Calculated properties

[CCSD(T)-corrected RPA+rSE//r2SCAN+rVV10] adsorbed NH₃ on a dried amorphous SiO₂ surface having strained, exposed Si atoms and 1.4 free OH groups per nm², intact molecule, surface coverage 0.69 nm^-2 (remark: this method missed its lab check; one small patch, and a learned potential made the glass; the surface is metastable, as it has a lower form): adsorption energy (negative if bound) = -1.55 eV
[RPBE-D3//r2SCAN+rVV10] CF4 adsorbed on amorphous HfO2 with 6.7 OH per nm², coverage 0.84 per nm², intact (remark: not checked against measurements; one small patch, and a learned potential made the glass): adsorption energy (negative if bound) = -0.17 eV
[RPA@PBEsol//r2SCAN+rVV10] MeNH2 adsorbed on Si(100)-(2×1), with one Cl on each dimer atom, intact molecule, surface coverage 0.85 nm^-2 (remark: not checked against measurements): adsorption energy (negative if bound) = -0.25 eV
[r2SCAN+rVV10] dicobalt hexacarbonyl tert-butylacetylene adsorbed on fluorinated α-Al2O3(0001), with 15.3 bridging F per nm², coverage 0.73 per nm², intact (remark: not checked against measurements): adsorption energy (negative if bound) = -0.70 eV
[optB88-vdW//rev-vdW-DF2] H2 adsorbed on Ir(111) precovered with 1.2 (MeCp) per nm², 1.61 nm² cell (remark: the same calculation in rev-vdW-DF2 missed its lab check on clean surfaces): adsorption energy (negative if bound) = -0.10 eV
[RPA@PBEsol//r2SCAN+rVV10] SiH₄ adsorbed at the a-Si₃N₄ surface with 4.3 nm⁻² NH₂ and 4.3 nm⁻² NH, intact molecule, surface coverage 0.86 nm^-2 (remark: not checked against measurements; one small patch, and a learned potential made the glass; the surface is metastable, as it has a lower form): adsorption energy (negative if bound) = -0.23 eV
[optB88-vdW//rev-vdW-DF2] BH2N(C(CH3)(NCH3))(CH3) adsorbed on Ru(0001) (remark: the same calculation in rev-vdW-DF2 missed its lab check): adsorption energy (negative if bound) = -3.26 eV, formation energy (against BH3(g), NH3(g), CH4(g) and H2(g)) = -0.17 eV